## hydroxylated low-cristobalite SiO$_{2}$(101) with 4.9 non-geminal silanols per nm², etch step (*O)3Si(OH) + HF(g) → (*O)3SiF + H2O(g) (HF replacing OH, with a neighbouring group of the surface as the proton's relay), cell area 1.63 nm²
RPBE//r²SCAN+rVV10 results
remark: not checked against measurements
reactant adsorption energy before reaction (negative means binding): -0.40 eV
overall reaction energy, separated reactants to separated products: -0.38 eV
reaction energy from the separated reactants to the separated products, at the best site found: -0.43 eV
ΔE$_{rxn}$ (separated reactants → adsorbed products, before desorption): -0.36 eV
energy change on desorption of the gaseous product: -0.02 eV

## wurtzite GaN (space group P63mc), B on Ga's site next to interstitial N, charge +2, spin 1/2, about Cs symmetry, nucleus: Ga with 4 N at 1.91 to 1.94 Å, 4.05 Å from the atom with the most spin
HSE06 hybrid DFT results
e²qQ/h for ⁶⁹Ga: 13.7 MHz
EFG asymmetry parameter η: 0.41
∫(ρ↑ − ρ↓) dV over the atom's Voronoi cell: 0.003 electrons
integrated s spin density inside the atomic PAW sphere: 0.001 electrons
atomic p spin population ρ$_{p}$ (PAW sphere): 0.003 electrons
d-projected spin magnetization within the atom's PAW sphere: 0.001 electrons

## monoclinic HfO$_{2}$($\bar{1}$11), hydroxylated (2.3 nm⁻² terminal OH, 2.3 nm⁻² bridging OH, 2.3 nm⁻² H$_{2}$O), etch step *Hf + *OH + HF(g) → *Hf-F + H2O(g) (HF turning OH into H2O), cell area 1.31 nm²
r²SCAN+rVV10 results
remark: not checked against measurements
reactant adsorption energy before reaction (negative means binding): -0.81 eV
overall reaction energy, separated reactants to separated products: -0.33 eV
reaction energy from the separated reactants to the separated products, at the best site found: -0.50 eV
ΔE$_{rxn}$ (separated reactants → adsorbed products, before desorption): -1.51 eV

## Rh monomer on Ru(10$\bar{1}$0)
RPBE results
remark: the same calculation in r2SCAN+rVV10 missed its lab check on barriers; the slab's magnetism may be an artefact
ΔE$_{hop}$, easy direction: 0.454 eV
hopping diffusion barrier E$_{hop}$ along the next-easiest direction after the easiest: 1.137 eV

## InGaZnO$_{4}$ (space group P2/m, no. 10), oxygen-magnesium pair (O$_{\mathrm{i}}$–Mg$_{\mathrm{Zn}}$), Ga and Zn ordered in rows, charge +1, spin 1/2, about Cs symmetry, nucleus: O with 1 O at 1.33 Å, 1 Mg at 2.12 Å and 1 In at 2.23 Å, part of the defect and with the most spin, mean of 2 alike
PBEsol on HSE06 geometries results
remark: the sign means little, as η is near 1
¹⁷O C$_{Q}$: 12.4 MHz

## MoP (space group P-6m2), free-standing 3.08 nm thick (10-10) film, 22 atomic layers, unlike faces with the top one P-terminated, 300 K, current along [0001]
RPBE on rescaled r²SCAN geometries results
remark: not checked against measurements
conductance per unit width in the ballistic limit: 22.7 G₀/nm
ballistic conductance per unit area: 0.566 ×10¹⁵ S/m²
ballistic conductance per unit area relative to bulk: 0.769
relative conductivity σ/σ$_{bulk}$ (constant-τ approximation, same τ for both): 0.571

## substitutional Al at a site 3.8 Å below the Ir(100) surface
rev-vdW-DF2 results
remark: the real surface reconstructs, unlike this one
vertical position of Al above the clean surface's outermost atoms: -3.79 angstrom
displacement Δr of Al from its nominal lattice site: 0.02 angstrom
distance from the aluminum atom to its nearest iridium neighbor: 2.71 angstrom
Al Bader charge: 2.11 e
maximum relaxation distance of any host atom: 0.02 angstrom

## rutile TiO$_{2}$ with 2 Ti replaced by Sc and 2 by Sb in a supercell of 8 formula units, lowest arrangement found, stress-free, space group C2/m, the ideal rutile cell's axes a ≤ b, single domain at 0 K and fixed strain
DFT-LDA results
remark: the same calculation in r2SCAN+rVV10 missed its lab check; undoped rutile TiO2 comes out much too soft
min. principal dielectric constant (static): 32.0
intermediate principal static relative permittivity: 36.3
static dielectric constant κ along the highest-permittivity principal axis: 55.2

## clean W(110) surface, reaction AcOH → OAc* + H* (by O-H scission; AcOH = acetic acid), surface cell area 1.13 nm², p = 10 Pa
transition-state theory on r²SCAN+rVV10 results
remark: this method missed its lab check on sticking probabilities; the adsorbed molecule has a nearly broken bond; with estimated vibrations
activation energy for reaction out of the adsorbed state from the Arrhenius equation at 250 °C: 0.88 eV
log10(A / s⁻¹) for the reaction from the adsorbed state at 250 °C: 15.1
log10 of the rate constant from the adsorbed state in s⁻¹ at 250 °C: 6.6

## Ti(OMe)4 adsorbed on Si(111), with one H on each top Si atom, coverage 0.87 per nm², intact
rev-vdW-DF2//r²SCAN+rVV10 results
remark: not checked against measurements; counts from the monomer, though the vapour can be largely dimers
adsorption energy (negative if bound): -0.44 eV

## transition state in the aqueous oxidation of the Si-B bond of Si(OH)3-BH3⁻ (a cluster model of boron-doped silicon) by peracetic acid, 3 further explicit waters, etchant at 1 mol/L, one-step oxidation; at this point: Si-O forms, B-O forms, Si-B breaks and O-O breaks
B3LYP-D4/C-PCM results
r(Si–B_leaving): 2.038 angstrom
magnitude of the imaginary vibrational frequency: 579 cm⁻¹
forming Si–O bond distance: 2.357 angstrom
forming bond–leaving group bond angle: 71 deg

## [Ir(NH$_{3}$)$_{4}$(H$_{2}$O)$_{2}$]³⁺ dissolved in water, singlet with an octahedral ligand arrangement
ωB97M-V/SMD//B3LYP-D4 with no outer waters results
intrinsic atomic orbital partial charge on iridium: 1.20 e
avg. IAO charge per bound NH3: 0.34 e
IAO charge per coordinated H2O (avg.): 0.22 e
most positive IAO partial charge among the hydrogen atoms: 0.449 e

## peroxide O-O bond arising from self-trapping of holes (net charge +2) in amorphous In-Ga-Zn-O with [In]:[Ga]:[Zn] = 2:1:2, on atoms within a few Å of an O site at the top of the valence band, originally bonded to In at 2.06 Å, In at 2.08 Å, Zn at 2.09 Å, Zn at 2.20 Å
DD-PBE0 results
remark: a learned potential made the glass; not checked against measurements, and a related check on crystals missed; one site in one model
(2+/0) CTL below the CBM: 2.01 eV
(2+/0) CTL above the VBM: 1.09 eV

## gaseous Rh(OH)3⁻, doublet, anion of: trihydroxorhodium
ωB97X-D3(BJ) results
energy of zero-point vibrations: 1.077 eV
lowest harmonic vibrational wavenumber: 137 cm⁻¹
highest harmonic vibrational frequency: 3842 cm⁻¹

## bare TiN(100), hexanethiol adsorbed, 1.16 nm² cell
transition-state theory on optB88-vdW//r²SCAN+rVV10 results
remark: not checked against measurements; crowded by its periodic images
Arrhenius activation energy of molecular desorption at 250 °C: 1.24 eV
log10 of the first-order rate constant for molecular desorption in s⁻¹ at 150 °C: 3.8
log10 of the first-order rate constant for molecular desorption in s⁻¹ at 250 °C: 6.6
log10 of the first-order rate constant for molecular desorption in s⁻¹ at 350 °C: 8.5
log10 of the first-order rate constant for molecular desorption in s⁻¹ at 450 °C: 9.8

## the gas-phase dissociation RhCl(NH2) → RhCl + NH2
CCSD(T)//ωB97X-D3(BJ) results
remark: not checked against measurements; a ground state's spin is unsure
bond cleavage energy at 0 K: 2.56 eV